ZnPtF6 (R-3)
functional: r2SCAN
vibrational free energy (50 K): 55 meV/atom
vibrational free energy (100 K): 53 meV/atom
vibrational free energy (200 K): 41 meV/atom
vibrational free energy (298 K): 21 meV/atom
vibrational free energy (600 K): -80 meV/atom
vibrational free energy (1000 K): -270 meV/atom

PdAs2 (C2/c)
functional: r2SCAN
vibrational free energy (50 K): 33 meV/atom
vibrational free energy (100 K): 29 meV/atom
vibrational free energy (200 K): 12 meV/atom
vibrational free energy (298 K): -17 meV/atom
vibrational free energy (600 K): -147 meV/atom
vibrational free energy (1000 K): -378 meV/atom

MnSc2TeO8 (Cmmm)
functional: r2SCAN+U
vibrational free energy (50 K): 74 meV/atom
vibrational free energy (100 K): 74 meV/atom
vibrational free energy (200 K): 67 meV/atom
vibrational free energy (298 K): 55 meV/atom
vibrational free energy (600 K): -19 meV/atom
vibrational free energy (1000 K): -172 meV/atom

AgInSnS₄ (Imma)
functional: r2SCAN
vibrational free energy (50 K): 34 meV/atom
vibrational free energy (100 K): 30 meV/atom
vibrational free energy (200 K): 11 meV/atom
vibrational free energy (298 K): -18 meV/atom
vibrational free energy (600 K): -150 meV/atom
vibrational free energy (1000 K): -384 meV/atom

BeO (F-43m)
functional: r2SCAN
vibrational free energy (50 K): 118 meV/atom
vibrational free energy (100 K): 118 meV/atom
vibrational free energy (200 K): 116 meV/atom
vibrational free energy (298 K): 112 meV/atom
vibrational free energy (600 K): 72 meV/atom
vibrational free energy (1000 K): -30 meV/atom

diantimony pentoxide (Sb₂O₅) (C2/c)
functional: r2SCAN
vibrational free energy (50 K): 75 meV/atom
vibrational free energy (100 K): 74 meV/atom
vibrational free energy (200 K): 67 meV/atom
vibrational free energy (298 K): 53 meV/atom
vibrational free energy (600 K): -24 meV/atom
vibrational free energy (1000 K): -180 meV/atom

lithium beryllium silicate (Li₂BeSiO₄) (Pc)
functional: r2SCAN
vibrational free energy (50 K): 98 meV/atom
vibrational free energy (100 K): 98 meV/atom
vibrational free energy (200 K): 94 meV/atom
vibrational free energy (298 K): 86 meV/atom
vibrational free energy (600 K): 30 meV/atom
vibrational free energy (1000 K): -95 meV/atom

KLiTmF₅ (P2₁/c)
functional: r2SCAN
vibrational free energy (50 K): 49 meV/atom
vibrational free energy (100 K): 47 meV/atom
vibrational free energy (200 K): 35 meV/atom
vibrational free energy (298 K): 14 meV/atom
vibrational free energy (600 K): -90 meV/atom
vibrational free energy (1000 K): -286 meV/atom